[HSE] Co4ZnGa3 (R-3m), (11-20) surface, 4.0 Å film (remark: doubtful: the cells may be in different spin or electronic states, so their differences needn't come from the stated change): density of states within about 0.2 eV of the Fermi level = 0.256 states/eV per atom
[r²SCAN] Hf2Si, (100) film, about 10 Å thick: density of states within about 0.2 eV of the Fermi level = 0.641 states/eV per atom
[r²SCAN] Ge2SnTe4 (C2/m, No. 12): density of states within about 0.2 eV of the Fermi level = 0.380 states/eV per atom
[GGA-PBEsol] SnAg4Se5, slab cut parallel to the (001) plane, about 8 Å thick: density of states within about 0.2 eV of the Fermi level = 0.563 states/eV per atom
[r²SCAN] NaFeH3 (P63/mmc), (11-20) surface, 5.0 Å film: density of states within about 0.2 eV of the Fermi level = 0.216 states/eV per atom, spin polarisation near the Fermi level = -47.21 %, largest spin moment on one atom = 1.990 μB
[mBEEF] ZrCaP (P4/nmm, No. 129): density of states within about 0.2 eV of the Fermi level = 0.242 states/eV per atom
[SCAN+rVV10] Ga3Pt2Mg4, slab cut parallel to the (100) plane, about 14 Å thick (on the ordered crystal's own axes), with Li for the outermost Mg: density of states within about 0.2 eV of the Fermi level = 0.371 states/eV per atom
[LDA] Au3GaSn (P21/m), (100) surface, 10.9 Å film: density of states within about 0.2 eV of the Fermi level = 0.338 states/eV per atom
[GGA-PBEsol] In3Pd2, slab cut parallel to the (100) plane, about 11 Å thick, with Mg for the outermost In: density of states within about 0.2 eV of the Fermi level = 0.374 states/eV per atom
[r²SCAN] PtPdSi4 (R-3m): density of states within about 0.2 eV of the Fermi level = 0.293 states/eV per atom
[HSE] Ag3Pd (P6_3/mmc, No. 194), (10-10) surface plane, 9.8 Å film (remark: doubtful): density of states within about 0.2 eV of the Fermi level = 0.276 states/eV per atom
[GGA-PBEsol] Al4Co2Ru3Nb (P4mm, No. 99): density of states within about 0.2 eV of the Fermi level = 0.594 states/eV per atom, shear modulus (Hill average) = 103.5 GPa, Young's modulus (Hill average) = 266.2 GPa, elastic constant C11 = 321.9 GPa, elastic constant C12 = 138.5 GPa, elastic constant C13 = 149.6 GPa
[HSE] Sc2Y2La, slab cut parallel to the (101) plane, about 12 Å thick (on the ordered crystal's own axes), with Hf for the outermost Sc: density of states within about 0.2 eV of the Fermi level = 0.968 states/eV per atom
[LDA] AlZr4C2Sb (P-6m2, No. 187), (11-20) surface plane, 6.7 Å film: density of states within about 0.2 eV of the Fermi level = 0.659 states/eV per atom
[r2SCAN-L] RuGeSi (P4/nmm), (001) surface, 10.7 Å film (remark: doubtful): density of states within about 0.2 eV of the Fermi level = 0.335 states/eV per atom
[GGA-PBEsol] Y2Ge5 (Pmmn), (100) surface, 7.8 Å film (remark: doubtful): density of states within about 0.2 eV of the Fermi level = 0.342 states/eV per atom
[LDA] CuAg2Mg (I4/mmm, No. 139): density of states within about 0.2 eV of the Fermi level = 0.291 states/eV per atom, mean Fermi velocity = 12.30 10⁵ m/s
[HSE] RuRhAl2 (Fm-3m), (110) surface, 8.4 Å film: density of states within about 0.2 eV of the Fermi level = 0.288 states/eV per atom
[LDA] Pd3Ni, (0001) film, about 9 Å thick, with Pt for the outermost Pd (remark: doubtful): density of states within about 0.2 eV of the Fermi level = 2.013 states/eV per atom
[HSE12s] Ga4YbMg (P-6m2, No. 187), (11-20) surface plane, 4.4 Å film: density of states within about 0.2 eV of the Fermi level = 0.508 states/eV per atom
[r²SCAN] Pt, (10-10) film, about 10 Å thick, with Ir for the outermost Pt (remark: doubtful): density of states within about 0.2 eV of the Fermi level = 1.317 states/eV per atom
[HSE] AlZnPdBa (R3m, No. 160): density of states within about 0.2 eV of the Fermi level = 0.552 states/eV per atom, mean Fermi velocity = 5.863 10⁵ m/s
[HSEsol+SOC] Bi2NiAu (P-3m1, No. 164), (10-10) surface plane, 15.0 Å film (remark: doubtful): density of states within about 0.2 eV of the Fermi level = 0.367 states/eV per atom
[HSE] Hf2GaC (R-3m), (11-20) surface, 6.5 Å film (remark: doubtful): density of states within about 0.2 eV of the Fermi level = 0.519 states/eV per atom